Calculations on S substituting for Ni at the coincidence interface of NiAl(110) with bcc Ta(110) (substituting on the most open Ni site, one solute atom per 0.70 nm², matched at 2:3 surface cells, rotated by 0°, Ta strained by 0.1% and 0.1%) with r²SCAN (remark: not checked against measurements; an idealized interface, with no sites tried inside the Ta; the solute relaxes over 1 Å off that site) yield an impurity segregation energy with respect to a substitutional lattice site in bulk NiAl (negative if bound) of -2.48 eV.
With DD-PBE0, we obtain for N on O's site in amorphous In2O3 (at an O site originally bonded to In at 2.09 Å, In at 2.14 Å, In at 2.17 Å) (remark: a learned potential made the glass; not checked against measurements, and a related check on crystals missed; a single hole may be bound too weakly; one site in one model) an Ec − ε(+/0) of 0.03 eV, an Ec − ε(0/−) of 0.23 eV, an ε(+/0) − Ev of 2.58 eV and an ε(0/−) − Ev of 2.37 eV.
Calculations on the gas-phase reaction Pt(MeCp)2 → Pt(MeCp) + MeCp with ωB97M(2)//PBE0-D3(BJ) (remark: not checked against measurements) yield an enthalpy of bond dissociation at 298 K of 363.1 kJ/mol.
Calculations on an anatase TiO₂ supercell of 8 formula units with 1 N and 1 F substituting for O (lowest arrangement found, stress-free, space group Cmm2, the ideal anatase cell's axes a ≤ b, single domain at 0 K and fixed strain) with r2SCAN+rVV10 with PBEsol's Born charges and ε∞ (remark: this method missed its lab check) yield a ⟨εs⟩ of 46.5, an a-axis static dielectric constant of 52.6, a static permittivity εb of 60.6 and a static εr along c of 26.2.
With r2SCAN on HSE06 geometries, we obtain for a Ge atom occupying a Hf lattice site in monoclinic HZO (No. 7) (polar orthorhombic phase, Hf and Zr in alternate (001) planes, charge +1, spin 1/2, about C1 symmetry, nucleus: O with 2 Hf at 2.05 to 2.13 Å and 1 Zr at 2.17 Å, 4.99 Å from the atom with the most spin) a ¹⁷O quadrupole coupling constant of 0.85 MHz and a net spin within the atom's Voronoi cell of 0.028 electrons.
With optB88-vdW//rev-vdW-DF2, we obtain for HN(CH₃)₂ on tetragonal MoSi₂(112) with Si termination (remark: the same calculation in rev-vdW-DF2 missed its lab check on binding energies) a harmonic free energy of adsorption at 10 Pa and 200 °C of -0.12 eV, a harmonic free energy of adsorption at 10 Pa and 300 °C of 0.14 eV and a harmonic free energy of adsorption at 10 Pa and 400 °C of 0.39 eV.
Calculations on one Ga atom on free-standing monolayer 1T-PtS2 with one S vacancy in the upper face with rev-vdW-DF2 on r2SCAN+rVV10 geometries (remark: the same calculation in r2SCAN+rVV10 missed its lab check; may not be converged) yield a saddle-point energy for permeation relative to the free atom of -1.03 eV and a saddle-point energy for permeation through the sheet, relative to an adatom on the pristine sheet of 0.75 eV.
Calculations on a gain peak (mostly the skeletal bend at N bonded to two C and Hf) in the infrared difference spectrum (after less before, reacting groups only, field normal to the surface, 20 cm-1 line width) of the step Ge-H* + Hf(NEtMe)4 → Ge-Hf(NEtMe)3* + HNEtMe on Ge(100)-(2×1), with one H on each dimer atom (1.3 nm² cell) with r2SCAN+rVV10 (remark: not checked against measurements; this method's intensities are noisy on Si and Ge, and weak ones by twofold or more; the product may have lower forms) yield an IR intensity gain per cell, expressed as a single line of equal peak height of 17 km/mol.
With HISS, we obtain for an O vacancy near the interface of monoclinic HfO2(001) on amorphous SiO2 (0.7 Å into the monoclinic HfO2 from interface 1) (remark: one site in one model; shallow levels aren't counted) a favoured charge state with the Fermi level at the valence band edge of monoclinic HfO₂ of 2 e and a most stable charge state with the Fermi level at the conduction-band minimum of monoclinic HfO₂ of 0.00 e.
Calculations on an O atom (bonded to 4 Zn at 1.96 to 2.09 Å) in a-In–Ga–Zn–O with cation ratio In:Ga:Zn = 1:1:2 (no defects, quench #3) with LAK on r2SCAN geometries (remark: such values missed their lab check; a learned potential made the glass) yield a NQCC C_Q for ¹⁷O of 4.34 MHz.
Calculations on the gas-phase reaction Al(CH3CH(CH3)O)(CH3)2 + Si(O)(OSiH3)3 → Al(CH3CH(CH2)O)(CH3)2 + Si(OH)(OSiH3)3 (second reactant: a molecular model of a non-bridging oxygen, which is an Si-O radical; surface modeled: silica) with transition-state theory with Eckart tunneling on PBE0-D3(BJ)//ωB97X-D3(BJ) (remark: not checked against measurements; in ωB97M-V at 300 °C it's limited by collisions, so only an upper bound; the pair has a much lower bound form, so the molecule may stay on the site instead; overstated, as the saddle lies below the reactants; the pair may be trapped as a complex) yield a base-10 logarithm of the limiting high-pressure rate constant k∞ in cm³ molecule⁻¹ s⁻¹ at 100 °C of -9.6, a base-10 logarithm of the limiting high-pressure rate constant k∞ in cm³ molecule⁻¹ s⁻¹ at 200 °C of -9.5, a base-10 logarithm of the limiting high-pressure rate constant k∞ in cm³ molecule⁻¹ s⁻¹ at 300 °C of -9.5 and a base-10 logarithm of the limiting high-pressure rate constant k∞ in cm³ molecule⁻¹ s⁻¹ at 400 °C of -9.5.
With r2SCAN on r2SCAN+rVV10 geometries, we obtain for the reaction B-O + NH3 → B-NH2 + H-O of one molecule with one B-O bond in B-doped silica glass with B/Si = 4/15 (simulated as Si₃₀B₈O₇₂) (for cleavage of one typical 1.36 Å bond between the B under attack (bound to 3 O) and the departing O (bound to 1 B and 1 Si, bond angle 143°)) (remark: not checked against measurements; the glass is a bond-switching model) a pre-reaction complex (PRC) formation energy from the free gas molecule and the empty glass host of -0.60 eV.
Calculations on the Rh vacancy on the Si-terminated (001) surface of MnP-type RhSi (bulk-truncated surface, most stable termination) with GGA-PBEsol (remark: not checked against measurements; may depend on the cell's size; may not be converged with the cell's size; this ideal face wouldn't be stable in equilibrium) yield an E_f,eff (300 °C, stoichiometric bulk reference) of -0.20 eV.
Calculations on cubic rhodium (No. 225) (pulled along [100] under a steady isostatic pressure of 4 GPa, otherwise free to deform, stress and strain zeroed after pressurization) with r²SCAN (remark: run without spin, though a magnetic state lies lower at the highest stress; past the first instability in r2SCAN) yield a min. Rh-Rh distance at max. stress (neighbors defined at zero strain) of 2.5 Å and a maximum Rh-Rh distance at maximum stress among pairs that are neighbors at zero strain of 3.07 Å.
Calculations on interstitial Fe in alpha-quartz silica (No. 154) (global-minimum configuration found for each charge state) with r²SCAN (remark: the supercell may bias an open shell's anisotropy; not checked against measurements) yield a P_min (q = +2, EF at VBM), lowest principal value of the elastic dipole tensor Pij (P > 0 for expansion) of -1.2 eV, an elastic dipole P_mid (intermediate eigenvalue, positive for outward expansion of the crystal), charge +2, EF = VBM of -0.5 eV and a maximum principal elastic dipole, charge +2, EF − E_VBM = 0 (positive for expansion) of 4.7 eV.
With r²SCAN, we obtain for rock-salt titanium carbide (No. 225) an a-axis length of 4.328 Å. In the lab, it shows a = 4.327 Å (NaCl type, bulk).